DFT results

Pbcn-phase HfO₂ with Y substituting 6.25% of the cations, compensated by O vacancies at 1.56% of O sites, clamped to the polar phase's (111) plane at +3% biaxial strain, in its own lowest orientation, one quasi-random Hf30Y2O63 cell | r2SCAN+rVV10 | mean Bader charge of Y: 2.25 e | mean Bader charge of Hf: 2.73 e | mean Bader charge of O: -1.37 e